First-principles data

formula & system & method & remark & minimum stable charge [e] \\
\hline
monoclinic zirconium(IV) oxide & calcium-fluorine pair ($\mathrm{Ca_{Zr}}$–$\mathrm{F_{i}}$) & HSE06 & Ca_Zr–F_i can rearrange into a lower defect; shallow levels aren't counted & -3 \\